An O atom (bonded to 1 In, 1 Ga and 1 Zn; 3.66 Å from the defect) (the lower in shift of 2 such) at interstitial H (charge +1; as a hydroxyl; nearest metals Ga at 2.5 Å, Zn at 2.5 Å, Zn at 2.7 Å, Ga at 2.7 Å and Ga at 2.8 Å) in amorphous-phase InGaZnO<sub>4</sub> was studied in r2SCAN (remark: not checked against measurements; a learned potential made the glass; includes a lasting rearrangement of the glass; without the cell's charged background, about 0.2 eV higher per unit of positive charge; with the core hole its sign may differ), where its O 1s binding energy shift in the initial-state approximation, relative to the O mean in the pristine film equals -0.04 eV and its defect-induced initial-state shift in the O 1s binding energy of the same atom equals 0.14 eV.